Rh2Zn4GeSi in P-6m2, Au substituting for Rh (next to 3 Ge and 8 Zn), 1 in 8 / r2SCAN+SOC / substitutional energy: 1.53 eV